r2SCAN ΔSCF run on amorphous InGaZnO4 (cooled at 270 K/ps), Zn atom (with a share of the trapped electrons; neighbours O at 1.92, 1.93 and 2.03 Å; nearest metal In at 2.65 Å; 4.23 Å from the defect) at interstitial H (charge -1; as a hydroxyl; nearest metals Ga at 2.5 Å, Zn at 2.6 Å, Zn at 2.7 Å, In at 2.7 Å and Zn at 2.8 Å) (remark: not checked against measurements; a learned potential made the glass; it may ionize in a larger cell; metals trap two of the electrons, and in HSE06 such forms are almost never as stable as charge +1; includes a lasting rearrangement of the glass; without the cell's charged background, about 0.2 eV higher per unit of positive charge) finished: ΔBE(Zn 2p) relative to the Zn mean in the defect-free film = -0.54 eV